Calculated properties

compound; symmetry; system; method; remark; result
HfZrN2; Pmmn; +2% biaxial strain in the (001) plane; GGA-PBE; doubtful; average DOS within approximately ±0.2 eV of the Fermi level 0.292 states/eV per atom
orthorhombic Hf2ZrSnO8; Amm2; -; DFT-LDA; doubtful: it includes the strain energy of another functional's geometry; formation energy -3.34 eV/atom
tetragonal TiNbRu2; P4/mmm; +2.4% shear strain between [110] and [001]; PBE+rVV10L; -; theoretical VBM–CBM gap 0.00 eV
tetragonal Pb2GaVO6; P4/mmm; at 8 GPa; GGA-PBE; -; "cell parameter a 3.856 Å; length of lattice vector c 7.759 Å; theoretical density 9.085 g/cm^3; average nearest-neighbor distance 2.041 Å; minimum first-shell distance around Pb 2.645 Å; maximum first-shell Pb–neighbour separation r_max 2.827 Å"